SCAN0 predicts that KInBa$_{2}$Br$_{6}$ (R3) has a calculated smallest direct gap of 5.421 eV.
PBEsol gives TiMoRu$_{2}$ (P4/mmm) (remark: without LO-TO splitting) a highest zone-center phonon frequency of 284 cm⁻¹.